r²SCAN+rVV10//rev-vdW-DF2 gives the reaction chain-C6* → CCCCC* + C* on Al/Rh-terminated RhAl(110) (chain-C6: a chain of bare carbon atoms) (remark: not checked against measurements) an energy change of the surface reaction, each species adsorbed on its own of 1.35 eV. r²SCAN+rVV10 gives the reaction Si-Si + NH3 → Si-NH2 + H-Si of one molecule with one Si-Si bond in a-Si:H supercell of composition H12Si108 (hydrogen atomic fraction 10%) (site-averaged over 3 representative bonds) (remark: this method missed its lab check on reaction energies; a learned potential made the glass; some cells of the glass have a lower form; many such bonds gave no path; at some sites the search may have missed a lower form) a Δ_rE relative to the infinitely separated molecule and glass, negative if exoergic of 1.46 eV. rev-vdW-DF2//r²SCAN+rVV10 predicts that the reaction [C4H9S]* + Ti(NMe2)4 → NMe2* + [C4H9S]Ti(NMe2)3 (Ti(NMe2)4 = tetrakis(dimethylamido)titanium) at a full inhibitor layer of butanethiol (bound by BuSH + OH* → C4H9S* + H2O; 2.7 per nm²) on amorphous TiO2 surface with an OH density of 4.1 nm⁻² (1.46 nm² supercell) (remark: not checked against measurements; in the adsorbed product the ligand only bridges to the surface; one patch of a glass that a learned potential made) has an E(adsorbed products) − E(separated reactants) of -1.25 eV. r²SCAN+rVV10//rev-vdW-DF2 gives the reaction TiCpCl3* + H* → TiCpCl2* + HCl* on Si-terminated C54-TiSi2(111) (remark: this method puts whole depositions too far uphill) an energy change of the surface reaction, each species adsorbed on its own of 0.85 eV. rev-vdW-DF2 gives SiF2I_ads → SiF2_ads + I_ads on silicon-terminated NbSi2(10-12) (remark: not checked against measurements) an energy change of the surface reaction, each species adsorbed on its own of -0.35 eV. rev-vdW-DF2//r²SCAN+rVV10 predicts that the reaction O-H* + Ru(tmm)(CO)3 → O-Ru(CO)3(tmm·H)* (Ru(tmm)(CO)3 = tricarbonyl(trimethylenemethane)ruthenium) at a full inhibitor layer of acetic acid (bound by AcOH + OH* → C2H3O2* + H2O; 6.7 per nm²), less one molecule per cell, on amorphous HfO2 surface with an OH density of 6.7 nm⁻² (1.19 nm² supercell) (remark: not checked against measurements; a surface atom is drawn up, over an unknown barrier; one patch of a glass that a learned potential made) has an E(adsorbed products) − E(separated reactants) of 0.68 eV. rev-vdW-DF2 on r²SCAN+rVV10 geometries gives the reaction Si-O + NH3 → Si-NH2 + H-O of one molecule with one Si-O bond in amorphous Si2N2O (at one 1.64 Å bond picked as typical, with the attacked Si bonded to 1 O and 3 N, and the leaving O to 2 Si at an angle of 114° to the bond) (remark: the same calculation in r2SCAN+rVV10 missed its lab check on reaction energies; a learned potential made the glass; other bonds change too; the attacked bond doesn't fully break) a Δ_rE relative to the infinitely separated molecule and glass, negative if exoergic of 1.41 eV. ωB97M-V//r²SCAN+rVV10 gives the reaction NH2* + HCOOH → O2CH* + NH3 on amorphous Si3N4 with 4.3×10¹⁴ cm⁻² NH2 and 4.3×10¹⁴ cm⁻² NH (1.16 nm² supercell) (remark: not checked against measurements; its edge-sharing tetrahedra may be unusually reactive; one patch of a glass that a learned potential made; the slab has a lower form) an E(adsorbed products) − E(separated reactants) of -0.74 eV, a reaction energy including product desorption, relative to the separated reactants of -0.44 eV, a reaction energy between isolated reactants and isolated products, surface annealed of -0.60 eV and a desorption energy of the gaseous by-product of 0.30 eV. rev-vdW-DF2 predicts that C2H5(ads) → C2H4(ads) + H(ads) on NiSi(111) with mixed Ni/Si termination (remark: not checked against measurements) has an energy change of the surface reaction, each species adsorbed on its own of -0.17 eV. RPBE//rev-vdW-DF2 gives the reaction TiCpCl2* + Al(CH3)2Cl2* → Ti(CH3)CpCl2* + Al(CH3)Cl2* on Al-terminated Al3Ti(110) (remark: this method puts whole depositions too far uphill) an energy change of the surface reaction, each species adsorbed on its own of 0.88 eV. rev-vdW-DF2//r²SCAN+rVV10 predicts that the reaction Si-H* + Ru(tmm)(CO)3 → Si-Ru(CO)3(tmm·H)* (Ru(tmm)(CO)3 = tricarbonyl(trimethylenemethane)ruthenium) on Si(100)-2×1:H, with a single H on every dimer atom (1.18 nm² supercell) (remark: not checked against measurements) has an E(adsorbed products) − E(separated reactants) of -0.66 eV. optB88-vdW//rev-vdW-DF2 gives the reaction AlBr* → Al* + Br* on Al-terminated γ-TiAl(110) (remark: this method puts whole depositions too far uphill) an energy change of the surface reaction, each species adsorbed on its own of 0.79 eV.